PBEsol predicts that Rb<sub>2</sub>NaInF<sub>6</sub> in #87 has a lowest optical phonon at the zone centre (negative if imaginary) of 17.71 cm⁻¹.
r2SCAN predicts that β-CoGa has a density of 9.287 g/cm³, a mean distance to the nearest neighbour of 2.463 Å, a lattice constant a of 2.844 Å and a mean distance from the Ga site to its 8 nearest neighbours of 2.463 Å. When CoGa (Pm-3m) is measured, a = 2.88 Å (CsCl type).
DD-r2SCANH gives wurtzite boron phosphide in #186 a calculated band gap of 1.74 eV. Experiment gives BP (F-43m) a band gap of 2.1 eV.
PBEsol predicts that RhIn2 in I4/mcm has an energy of formation of -0.35 eV per atom.
PET-OMat-S (machine-learned potential) gives CsLuSTe in #160 (remark: without LO-TO splitting) a top optical phonon of 214 cm⁻¹.
GFN1-xTB (tight binding) predicts that Ga<sub>3</sub>Al<sub>2</sub>P<sub>4</sub>Sb in #160 has an elastic constant C44 of 27.65 GPa, a Poisson's ratio (Hill average) of 0.325, a Vickers hardness (empirical estimate) of 3.989 GPa, a longitudinal speed of sound in a polycrystal of 5.277 km/s, a transverse speed of sound in a polycrystal of 2.688 km/s and an elastic Debye temperature of 314.8 K.
HSE06 gives Zr3CoZn2 in P4/mmm (remark: not the ground state; doubtful) a lowest optical phonon at the zone centre (negative if imaginary) of 58.57 cm⁻¹.
vdW-DF2 predicts that L12 Fe<sub>3</sub>Ga (under biaxial strain of -1% in the (001) plane) has a lowest optical phonon at the zone centre (negative if imaginary) of 156.7 cm⁻¹.